With r2SCAN+rVV10, we obtain for TlHf4Te5 [P-6m2] a formation enthalpy of -0.74 eV per atom.
With r2SCAN, we obtain for a (0001)-oriented Pd7Sc2Nb12Mo8Se8S32 surface [R3m] (slab: large) a ΔE_O* (r2SCAN) of 2.74 eV, an adsorption energy of OOH calculated with the r²SCAN functional of 4.00 eV and an E_ads(O) − E_ads(OOH) (r²SCAN) of -1.26 eV.
Calculations on the (010) surface of Ti18O17N13 [Amm2] with r2SCAN yield a work function φ of 5.90 eV.
Calculations on V2W4B2C5 [P-6m2] with r2SCAN yield a calculated band gap of 0.00 eV.
Calculations on RhPt4Ga2 [Ibam] with r2SCAN yield a magnetic moment per atom of 0.00 μB per atom.
With HSE06, we obtain for Ga2(NH2)F5 [C2] a calculated band gap of 5.86 eV.
Calculations on a (100)-oriented PtBr2F2 surface [C2/c] with r2SCAN+rVV10 yield an electron affinity χ from a semilocal functional of 5.69 eV and an ionization potential (semilocal DFT) of 7.27 eV.
With r2SCAN, we obtain for a (0001)-oriented TiBeC surface [P63/mmc] a specific surface energy of 2.91 J m⁻².